Computed values

bare (010) face of beta-Ga2O3, surface Ga atom (bonded to 4 O; 0.1 Å below the adsorbate-free surface's top heavy atom; one of 2 alike) beside reacted SiHMe3 (split into C3H9Si (on O) and H (on Ga)), areal coverage of 0.73 per square nanometer by PBEsol ΔSCF on r²SCAN+rVV10 geometries (remark: its lab check passed, but had no case like this; the surface is metastable, as it has a lower form; its calibration, in a metal, may not carry over; other products may be lower) => BE(Ga 2p3/2) relative to E_vac of the surface prior to adsorption (single-line experimental calibration) 1122.99 eV
pristine In0.5Ga0.5As(110), Ga atom (in C2H6Ga; bonded to 2 C, and to As of the surface) of reacted GaMe3 (split into C2H6Ga (on As) and CH3 (on Ga)), areal coverage of 0.69 per square nanometer by PBEsol ΔSCF on r²SCAN+rVV10 geometries (remark: its lab check passed, but had no case like this; the alloy is an ordered stand-in; its calibration, in a metal, may not carry over; other products may be lower) => BE(Ga 2p3/2) relative to E_vac of the surface prior to adsorption (single-line experimental calibration) 1122.06 eV